Simulation summary

SevenNet-0 (machine-learned potential) run on IrIn2 in I4/mcm finished: c44 = 11.52 GPa, Poisson's ratio from the Hill-averaged bulk and shear moduli = 0.402, polycrystalline longitudinal sound velocity = 3.240 km/s, transverse sound velocity vt of the polycrystalline aggregate = 1.309 km/s, Debye temperature ΘD from the average sound velocity = 160.0 K
PET-OMAD-S (machine-learned potential) run on HfZrVN2 in R3m finished: c44 = 94.25 GPa, Poisson's ratio from the Hill-averaged bulk and shear moduli = 0.293, polycrystalline longitudinal sound velocity = 6.105 km/s, transverse sound velocity vt of the polycrystalline aggregate = 3.304 km/s, Debye temperature ΘD from the average sound velocity = 474.5 K
PET-OMAD-S (machine-learned potential) run on CdRu₂Al₃ in P4/mmm finished: c44 = 83.68 GPa, Poisson's ratio from the Hill-averaged bulk and shear moduli = 0.275, polycrystalline longitudinal sound velocity = 5.715 km/s, transverse sound velocity vt of the polycrystalline aggregate = 3.186 km/s, Debye temperature ΘD from the average sound velocity = 431.6 K
DFT-HSE06 run on Ir₂Zn₃ in P-3m1 finished: c44 = 39.89 GPa, Poisson's ratio from the Hill-averaged bulk and shear moduli = 0.330, polycrystalline longitudinal sound velocity = 4.334 km/s, transverse sound velocity vt of the polycrystalline aggregate = 2.183 km/s, Debye temperature ΘD from the average sound velocity = 290.6 K